Computed values

According to r2SCAN, trigonal Cs2FeF6 (P-3m1) (alternating spin-up and spin-down (0001) planes) has a magnetization M of 0.11 Bohr magnetons per atom.

According to AM05, MnPt3 (P4/mmm) has a magnetization M of 0.00 Bohr magnetons per atom. Experiment gives MnPt3 (Cu3Au type, Pm-3m) a saturation moment per atom of 1.03 μB (77 K).

According to PBEsol, γ-nickel orthosilicate ([111] axis strained uniaxially by -0.5%) has a magnetization M of 0.57 Bohr magnetons per atom.

At the r2SCAN+SOC level, tetragonal Li2SrCrO4 (I-42m) shows a magnetization M of 0.25 Bohr magnetons per atom.

According to HSE06, tetragonal MnPtCu2 (P4/mmm) (at 7.5 GPa) has a magnetization M of 1.18 Bohr magnetons per atom.

According to PBEsol, rhombohedral Hf2Mn3Fe (R-3m) ((10-10) plane strained biaxially by +2.25%, remaining dimensions unchanged) has a magnetization M of 0.57 Bohr magnetons per atom.

At the PBE+U level, tetragonal MnHgCoF6 (P42nm) shows a magnetization M of 0.89 Bohr magnetons per atom.

At the HSE12s level, cubic PbCrF6 (Fm-3m) shows a magnetization M of 0.25 Bohr magnetons per atom.

According to LDA+U, Eu2MgH6 (P-3m1) has a magnetization M of 1.56 Bohr magnetons per atom.

According to PBEsol, cubic TiCoCuNi (F-43m) (lattice fixed to that of TiCoCuAl) has a magnetization M of 0.11 Bohr magnetons per atom.

According to HSE06, monoclinic Ru4NiRh3Co6 (Pm) has a magnetization M of 1.15 Bohr magnetons per atom.

At the rVV10 level, Mg2ZrCrN4 (P2/m) shows a magnetization M of 0.25 Bohr magnetons per atom.